First-principles data

compound	symmetry	method	remark	result
L12 VPd<sub>3</sub>	-	r2SCAN	-	vanadium electric field gradient (V<sub>zz</sub>) 0.00 ×10²¹ V/m²
BaSrO<sub>2</sub>	No. 166	r2SCAN	-	nearest-neighbour bond length d(Sr–O) 2.62 Å; nearest-neighbour bond length d(Ba–O) 2.73 Å
Mg<sub>2</sub>Cr<sub>3</sub>VS<sub>8</sub>	No. 166	r2SCAN	-	average electron effective mass 2.10 m_0
LaZnBi<sub>2</sub>	No. 129	r²SCAN+rVV10	-	absorptive part of the interband relative permittivity at 3 eV 21; absorptive part of the interband relative permittivity at 5 eV 5.8
NbV<sub>2</sub>Si	No. 63	r2SCAN	-	Drude plasma frequency 3.29 eV; RMS Fermi velocity 3.24 ×10⁵ m/s; ρ<sub>0</sub> × λ 15.7 ×10⁻¹⁶ Ω m²; min. plasma freq. 3.23 eV; maximum Drude plasma frequency 3.39 eV; ρ × λ (best axis) 14.0 ×10⁻¹⁶ Ω m²
iodargyrite (AgI)	-	r²SCAN+rVV10	-	nearest-neighbour bond length d(Ag–I) 2.82 Å
Cs<sub>2</sub>NpB<sub>2</sub>O<sub>7</sub>	No. 15	r²SCAN+U	-	E_above_hull 0.0 meV per atom; density 5.08 g cm⁻³
BaV<sub>3</sub>(BO<sub>3</sub>)<sub>4</sub>	No. 1	r²SCAN+U	-	C<sub>45</sub> 9.7 GPa; C<sub>46</sub> -2.2 GPa; C<sub>56</sub> -6.7 GPa
GaVI4	P2/m	r²SCAN+U+rVV10	-	Drude plasma frequency 0.82 eV; RMS Fermi velocity 1.82 ×10⁵ m/s; ρ<sub>0</sub> × λ 141 ×10⁻¹⁶ Ω m²; min. plasma freq. 0.14 eV; maximum Drude plasma frequency 1.08 eV; ρ × λ (best axis) 83.4 ×10⁻¹⁶ Ω m²
RaSr4Cl10	R-3m	r²SCAN+rVV10	-	E_above_hull 21 meV per atom; cohesion energy 4.42 eV per atom; density 3.51 g cm⁻³; SOC-corrected formation energy -2.919 eV per atom
LaNiB3O7	Cmme	HSE06	-	calculated direct band gap 5.17 eV
CoNi<sub>2</sub>	No. 63	r2SCAN	-	magnetisation μ<sub>0M</sub> 1.23 T; spin polarisation P(E<sub>F</sub>) -69 %
Sr<sub>3</sub>SiAs<sub>4</sub>	No. 62	r²SCAN+rVV10	-	nearest-neighbour bond length d(Si–As) 2.28 Å; nearest-neighbour bond length d(Sr–As) 3.02 Å
Cu2RhGe	Fmmm	r2SCAN	-	partial DOS of Cu 3d states at E<sub>F</sub> per eV and Cu atom 0.20; partial DOS of Rh 4d states at E<sub>F</sub> per eV and Rh atom 0.83; partial DOS of Ge 4s states at E<sub>F</sub> per eV and Ge atom 0.069; partial DOS of Ge 4p states at E<sub>F</sub> per eV and Ge atom 0.52
ErCu₄Ag	#216	r2SCAN	-	erbium electric field gradient (V<sub>zz</sub>) 0.00 ×10²¹ V/m²; copper electric field gradient (V<sub>zz</sub>) -4.01 ×10²¹ V/m²; asymmetry parameter of the electric field gradient at Cu 0.00; size of the Cu NMR quadrupolar coupling C<sub>Q</sub> 21.3 MHz; frequency of the uppermost Cu NQR line 10.7 MHz; silver electric field gradient (V<sub>zz</sub>) 0.00 ×10²¹ V/m²
W2MoTe2Se4	P3m1	r²SCAN+rVV10	-	mean atomic volume 22.9 A^3/atom
KVO<sub>2</sub>(SO<sub>4</sub>)	No. 19	HSE06	-	calculated direct band gap 3.27 eV; calculated SOC-corrected band gap 3.27 eV
CaCO3	P21	r2SCAN	-	nearest-neighbour bond length d(C–O) 1.28 Å; nearest-neighbour bond length d(Ca–O) 2.35 Å
Mg<sub>6</sub>GaAl	No. 38	r2SCAN	-	gallium electric field gradient (V<sub>zz</sub>) -2.18 ×10²¹ V/m²; asymmetry parameter of the electric field gradient at Ga 0.95; size of the Ga NMR quadrupolar coupling C<sub>Q</sub> 9.00 MHz; frequency of the uppermost Ga NQR line 5.14 MHz; aluminum electric field gradient (V<sub>zz</sub>) -0.90 ×10²¹ V/m²; asymmetry parameter of the electric field gradient at Al 0.74
ScAu<sub>6</sub>Zn<sub>5</sub>	No. 65	r2SCAN	-	ρλ along the worst axis 15.1 ×10⁻¹⁶ Ω m²
HfCrGe	No. 62	r2SCAN	-	Drude plasma frequency 2.81 eV; RMS Fermi velocity 2.99 ×10⁵ m/s; ρ<sub>0</sub> × λ 20.4 ×10⁻¹⁶ Ω m²; min. plasma freq. 1.42 eV; maximum Drude plasma frequency 4.43 eV; ρ × λ (best axis) 8.74 ×10⁻¹⁶ Ω m²
LaIrPdSb<sub>2</sub>	No. 129	r2SCAN	-	absorptive part of the interband relative permittivity at 0.5 eV 47; absorptive part of the interband relative permittivity at 0.75 eV 23; absorptive part of the interband relative permittivity at 1 eV 18; absorptive part of the interband relative permittivity at 1.25 eV 15; absorptive part of the interband relative permittivity at 1.5 eV 13; absorptive part of the interband relative permittivity at 2 eV 11
Y2CoF8	C2/m	r²SCAN+U	-	mean Bader effective charge Q<sub>B</sub> of Y 2.42 e; mean Bader effective charge Q<sub>B</sub> of Co 1.57 e; mean Bader effective charge Q<sub>B</sub> of F -0.80 e
MnC10O2N8H8	P-1	r²SCAN+rVV10	-	manganese electric field gradient (V<sub>zz</sub>) 3.00 ×10²¹ V/m²; asymmetry parameter of the electric field gradient at Mn 0.21; size of the Mn NMR quadrupolar coupling C<sub>Q</sub> 23.9 MHz; frequency of the uppermost Mn NQR line 7.11 MHz; oxygen electric field gradient (V<sub>zz</sub>) 25.3 ×10²¹ V/m²; asymmetry parameter of the electric field gradient at O 0.60
AsTeSe	No. 12	r²SCAN+rVV10	-	C<sub>46</sub> 2.3 GPa
Ca<sub>2</sub>Mg(CO<sub>3</sub>)<sub>3</sub>	No. 159	r2SCAN	-	mean Bader effective charge Q<sub>B</sub> of Ca 1.67 e; mean Bader effective charge Q<sub>B</sub> of Mg 1.78 e; mean Bader effective charge Q<sub>B</sub> of C 2.37 e; mean Bader effective charge Q<sub>B</sub> of O -1.36 e
Au(SeO<sub>3</sub>)Br	No. 2	r²SCAN+rVV10	-	2p orbital population per O atom (occupied states) 4.8; occupied O 2p band center relative to the valence band maximum -3.51 eV
BaNiRh<sub>2</sub>	No. 160	r2SCAN	metallic, and in good metals electrons carry most of the heat	B/G ratio 2.75; P-wave velocity V<sub>P</sub> 4.06 km/s; transverse sound velocity 2.01 km/s; mean sound speed 2.26 km/s; Debye temperature θ<sub>D</sub> 239 K; theoretical minimum κ<sub>L</sub> 0.57 W/mK
MgAgAl3	P21/m	r2SCAN	-	average volume of magnesium atoms by Bader partitioning 6.9 Å3; average volume of silver atoms by Bader partitioning 29.7 Å3; average volume of aluminum atoms by Bader partitioning 17.7 Å3
Rb2GdYS4	P-3m1	r²SCAN+rVV10	-	largest local spin moment inside an integration sphere 6.97 μ_B
L21 Cu<sub>2</sub>MnAl	-	r²SCAN + spin-orbit coupling	-	μ<sub>orb</sub> of Cu (spins ∥ a) 0.004 μ_B
Zr3NbO	Pm-3m	r2SCAN	-	bulk elastic modulus 150 GPa